* amorphous-phase InGaZnO₄, O atom (bonded to 1 Ga and 2 Zn; 2.89 Å from the defect) at an O vacancy (charge 0; the missing O was bonded to 1 In and 3 Zn; nearest metals Zn at 1.6 Å, Zn at 1.8 Å, In at 1.9 Å, Zn at 2.5 Å and Ga at 3.3 Å): r2SCAN (remark: not checked against measurements; a learned potential made the glass; with the core hole its sign may differ) initial-state O 1s binding-energy shift (relative to its element's mean in the defect-free film) -0.20 eV, initial-state O 1s binding-energy shift (relative to the same atom without the defect) 0.14 eV